Calculated properties

r²SCAN run on Y2MoWAs6 in Pm, monoclinic finished: formation energy referenced to the P21/m phases of YWAs3 and YMoAs3 = 0.192 meV atom⁻¹